Computed values

1. CsK$_2$Br$_3$(010) surface in Immm, orthorhombic, thickness t = 6.9 Å: HSE06 ionisation energy 6.6 eV
2. CoCl$_3$ (cobaltic chloride) in R$\bar{3}$, rhombohedral, 2D form, 1L: LDA ionisation energy 6.6 eV
3. BeZn$_2$Se$_2$Te(11$\bar{2}$0) surface in P3m1, trigonal, thickness t = 6.0 Å: PBEsol ionisation energy 5.6 eV
4. M-gadolinium orthotantalate(110) surface, thickness t = 14.4 Å: HSE06 ionisation energy 6.2 eV
5. Hf3S4SeTe in Cm, sheet, 2 layers: r2SCAN+D3(BJ) (remark: doubtful) ionisation energy 5.4 eV
6. Ge$_5$S$_2$Se$_2$Te(11$\bar{2}$0) surface in R3m, rhombohedral, thickness t = 7.8 Å: LDA ionisation energy 5.1 eV
7. RbAgInCl$_6$(100) surface in C2, monoclinic, thickness t = 13.8 Å: PBEsol ionisation energy 6.2 eV
8. ordered Ga$_{0.4}$Al$_{0.6}$Sb(100) surface in I$\bar{4}$m2, tetragonal, thickness t = 6.5 Å: HSE06 ionisation energy 5.2 eV
9. ReCr$_2$O$_6$(001) surface in P4$_2$/mnm, tetragonal, thickness t = 9.0 Å: HISS ionisation energy 4.9 eV
10. SrLaAgSe$_3$(010) surface in P2$_1$/m, monoclinic, thickness t = 8.5 Å: HSE06 ionisation energy 5.4 eV
11. ordered MoSe$_{0.5}$Te$_{1.5}$ in Cm, monoclinic, 2D form, 3-layer slab: HISS (remark: doubtful) ionisation energy 5.6 eV
12. KNaZnO$_2$(001) surface in C2/c, monoclinic, thickness t = 4.4 Å: PBEsol ionisation energy 3.7 eV